Neutral V(Al) (3-fold site) in LuAl3C3 (P63/mmc) (56 atoms per supercell) was studied in r2SCAN meta-GGA, where its mean outward shift of the defect site's first shell of neighbours equals 0.095 Å and its largest shift of a host atom equals 0.095 Å.